Crystal, Functional, Total energy change from the initial state [eV]
"Si: the Si(001) surface with 1 C, 1 O and 2 H added, and 1 Si removed, structure 1c7355", PBEsol, -3.98
"HfO2: monoclinic HfO2 with 1 O and 4 H added, in charge state +2, structure e87538", PBEsol, -0.45
"SiO2: α-quartz with 1 N and 2 Si added, and 1 O removed, in charge state −1, structure 1e2bec", PBEsol, -1.71